{"formula": "Co8 Pd1 S8", "sg": "I4/mmm", "case": "Zn replacing Co (Zn_{Co}), 1 out of 16", "xc": "r²SCAN", "electronic density of states near the Fermi level (within about 0.4 eV) [states/eV per atom]": 0.577}
{"formula": "Al2 As3 Ga1 (10-10) surface", "sg": "P63mc", "case": "film 10.4 angstroms in thickness", "xc": "HSE06", "calculated smallest direct gap [eV]": 1.933}
{"formula": "Au1 Ba1 Ge1", "sg": "P63/mmc", "case": "Zn replacing Au (Zn_{Au}), 1 out of 8", "xc": "TM", "electronic density of states near the Fermi level (within about 0.4 eV) [states/eV per atom]": 0.697}
{"formula": "MoN", "sg": "P3m1", "case": "As substituting for N, 1 in 18", "xc": "PBEsol", "electronic density of states near the Fermi level (within about 0.4 eV) [states/eV per atom]": 0.522}
{"formula": "Pb1 S1 (11-20) surface", "sg": "P63/mmc", "case": "film 8.1 angstroms in thickness", "xc": "HSEsol", "CBM depth below vacuum [eV]": 3.47, "measured": "Pb1 S1 (Fm-3m): electron affinity = 4.6 eV (300 K)"}
{"formula": "CsGaSe2", "sg": "C2/c", "case": "(001) surface, 11.3 Å film", "xc": "HSE06", "ionization energy [eV]": 5.66}
{"formula": "HfAuCuIn", "case": "(110) film, about 9 Å thick, with Ni for the outermost Cu", "xc": "PBEsol", "work function [eV]": 4.36}
{"formula": "La2CuAl6Si4", "sg": "R-3m", "case": "(10-11) surface, 3.6 Å film", "xc": "WC", "electronic density of states near the Fermi level (within about 0.2 eV) [states/eV per atom]": 0.545}
{"formula": "Ba2CaF6", "sg": "Immm", "case": "(010) surface, 8.9 Å film", "xc": "optB88-vdW", "calculated energy band gap [eV]": 2.39}
{"formula": "Ir3 Si1 (101) surface", "sg": "I4/mcm", "case": "film 4.4 angstroms in thickness", "xc": "HSE06", "remark": "doubtful: it includes the strain energy of another functional's geometry", "surface energy γ [J/m^2]": 2.57}
{"formula": "Ba2SnTe3", "sg": "P-1", "case": "I substituting for Te (5-fold site), 1 in 18", "xc": "N12", "remark": "doubtful: it includes the strain energy of another functional's geometry", "substitution energy [eV]": 0.39}
{"formula": "Sc2In2GaN5", "sg": "Immm", "case": "Cd substituting for Sc, 1 in 6", "xc": "r²SCAN", "substitution energy [eV]": 6.31}
{"formula": "Cu1 F4 Na2 (010) surface", "sg": "P21/c", "case": "film 13.8 angstroms in thickness", "xc": "PBEsol", "net magnetization [Bohr magnetons per atom]": 0.14}
{"formula": "Co1 Ni1 Ru1", "sg": "I4mm", "case": "Zn replacing Ni (Zn_{Ni}), 1 out of 9", "xc": "PBEsol", "electronic density of states near the Fermi level (within about 0.4 eV) [states/eV per atom]": 1.425, "spin polarization ratio near the Fermi energy [%]": -7.80, "total magnetization of the cell [μB]": 9.931, "largest on-site spin moment [μB]": 0.841}
{"formula": "Hg1 Na2 Se4 Sn1", "sg": "I-4", "xc": "PBEsol", "volume per atom [Å3/atom]": 30.4}
{"formula": "MgCd2HgTe4", "sg": "P3m1", "xc": "MACE-MPA-0+D3(BJ) (machine-learned potential)", "c44 [GPa]": 9.22, "ν_VRH": 0.368, "polycrystalline longitudinal elastic wave velocity v_l [km s⁻¹]": 3.033, "speed of sound (shear waves, polycrystal) [km s⁻¹]": 1.387, "Debye temperature (elastic) [K]": 142.7}